First-principles data

## low-density amorphous InGaZnO4 (5.24 g/cm³), O atom (bonded to 2 In and 1 Ga at 1.82 to 2.23 Å), defect-free, melt-quenched sample 3
r2SCAN with semicore states results
remark: such values missed their lab check; a learned potential made the glass; the sign means little, as η is near 1
nuclear quadrupole coupling constant C_Q of ¹⁷O: 4.60 MHz

## amorphous indium gallium zinc oxide with an atomic ratio of In:Ga:Zn = 4:2:3, O atom (bonded to 1 Ga and 2 Zn; 3.28 Å from the defect) at an O vacancy holding one H (charge +1; as H on metal; the missing O was bonded to 2 In and 1 Zn; nearest metals In at 2.0 Å, Zn at 2.1 Å, In at 2.1 Å, Ga at 3.5 Å and In at 3.5 Å)
HSE06 on r2SCAN geometries results
remark: such values missed their lab check; a learned potential made the glass
nuclear quadrupole coupling constant C_Q of ¹⁷O: 4.65 MHz

## amorphous In-Ga-Zn oxide (In:Ga:Zn = 1:3:6), O atom (bonded to 1 Ga and 3 Zn at 1.90 to 2.21 Å), defect-free, quenched sample 3
r2SCAN with semicore states results
remark: such values missed their lab check; a learned potential made the glass
nuclear quadrupole coupling constant C_Q of ¹⁷O: 4.64 MHz

## amorphous In-Ga-Zn oxide (In:Ga:Zn = 1:3:2), O atom (bonded to 2 Ga and 1 Zn; 2.97 Å from the defect) at an O vacancy (charge 0; the missing O was bonded to 3 Ga; nearest metals Ga at 1.4 Å, Ga at 1.7 Å, Ga at 1.9 Å, Zn at 3.5 Å and Zn at 3.5 Å)
HSE06 on r2SCAN geometries results
remark: such values missed their lab check; a learned potential made the glass
nuclear quadrupole coupling constant C_Q of ¹⁷O: 5.32 MHz